First-principles data

Within DFT-LDA, ordered Sn0.375Si0.125Ge0.5 (Pmm2) is found to have an average DOS within approximately ±0.4 eV of the Fermi level of 0.096 states/eV per atom.

Within r2SCAN meta-GGA, La2Mn5B4 (Fmmm) is found to have an average DOS within approximately ±0.4 eV of the Fermi level of 0.557 states/eV per atom, a spin polarization near the Fermi level of -30.03 % and a maximum local spin moment of 3.213 μ_B.